LDA predicts that RhLaSb₂(101) surface in P4/nmm (t_film = 12.0 Å) has an electronic density of states near the Fermi level (within about 0.2 eV) of 0.619 states/eV per atom.

HSE06 gives a sheet of WMoTe4 in Cmm2 (1 layer) an electron affinity of 3.6 eV.

r²SCAN+D3(BJ)-ATM predicts that a H atom occupying an O lattice site (H_O) (site 1 of 2) in orthorhombic perovskite AlScO₃ (1-in-24 replacement) has a total magnetic moment per cell of 1 Bohr magnetons and a maximum site-projected spin moment of 0.409 Bohr magnetons.

PBEsol predicts that the (101) surface of Nb5WMo4 in P4/mmm (12.5 Å film) has a γ_surf of 3.4 J m-2.